* intermetallic MgNbCo2 (space group P4/mmm), at the lattice parameters of MgNbPt2: GGA-PBEsol (remark: doubtful) average Fermi velocity 3.011 10⁵ m/s
* intermetallic V2MoRu (space group Fm-3m), at the lattice parameters of Nb2MoRu: mBEEF (remark: doubtful) average Fermi velocity 2.266 10⁵ m/s
* ZnAl (space group R-3m): GGA-PBEsol (remark: doubtful) average Fermi velocity 11.46 10⁵ m/s
* intermetallic TiTaWAl (space group F-43m): r²SCAN average Fermi velocity 1.803 10⁵ m/s, modulus of rigidity (Hill average) 68.99 GPa, E_Hill 184.6 GPa, stiffness matrix element C11 240.4 GPa, stiffness matrix element C12 164.9 GPa, stiffness matrix element C44 103.2 GPa